compound  space group  theory  bulk resistivity times mean free path along the axis where the product is largest [×10⁻¹⁶ Ω m²]
Sc₂Au₂Zn  P4/mbm  DFT (r2SCAN)  16.8
BaMgAgAl  R3m  DFT (r2SCAN)  34.6